Computed values

InAlP2 (P-4m2), interstitial Fe / r²SCAN (remark: a lower state may be missing) / unpaired electrons (charge +3) 5 / unpaired electrons (charge +2) 4 / unpaired electrons (charge +1) 3 / unpaired electrons (charge 0) 2 / local moment on the Fe atom (charge +3, in its PAW sphere) 3.35 μB / local moment on the Fe atom (charge +2, in its PAW sphere) 3.09 μB
MgZn7Se8 (F-43m), Ru on Zn's site, an ordered alloy, on the 4b site with 4 Se neighbours at a mean 2.47 Å / r²SCAN (remark: the spin is unsure) / unpaired electrons (charge +2) 0.0 / unpaired electrons (charge +1) 1 / unpaired electrons (charge -1) 3 / local moment on the Ru atom (charge +1, in its PAW sphere) 0.72 μB / local moment on the Ru atom (charge -1, in its PAW sphere) 2.28 μB
ordered Hf0.5Zr0.5O2 (P-1, #2), arsenic dopant on an oxygen site, an ordered alloy, on the 2i site with 1 Hf + 2 Zr + 1 O neighbours at a mean 2.20 Å / r²SCAN / unpaired electrons (charge +7) 0.0 / unpaired electrons (charge +5) 0.0 / unpaired electrons (charge +3) 0.0 / unpaired electrons (charge +2) 1 / unpaired electrons (charge +1) 0.0 / unpaired electrons (charge -1) 0.0
ordered Ga0.875Al0.125As (F-43m, #216), potassium dopant on an aluminum site, an ordered alloy / r²SCAN / unpaired electrons (charge 0) 0.0 / unpaired electrons (charge -1) 1 / unpaired electrons (charge -2) 0.0